Computed values

Compound & System & Functional & Remark & Result \\
\hline
otherwise H-passivated (110) surface of Si & band of the Si-H stretch of SiH bonded to three Si (2 modes per cell) at the reacting site before the step SiH3* → SiH* + H2(g) (at two bonded surface atoms (Si-SiH3 and Si-H)), 1.3 nm² supercell & PBEsol & not checked against measurements; rough, from few k-points & absolute IR intensity A per cell (E ∥ surface, both directions summed) 170 km/mol \\
SiO₂ (amorphous, surface OH: 4.1 nm⁻²) & band of the antisymmetric Si-C stretch of CH3 bonded to Si (mixed with the rock of CH3 bonded to Si; skeletal bend at Si bonded to two C, N and O; one mode per cell) at the reacting site before the step O-H* + O-SiMe2(NMe2)* → (O)2SiMe2* + HNMe2 (earlier: SiMe2(NMe2)2 binds at O-H and loses NMe2 as HNMe2), 1.5 nm² supercell & rev-vdW-DF2 & not checked against measurements; one small patch, and a learned potential made the glass & infrared band strength per cell for out-of-plane polarisation 0.0 km/mol \\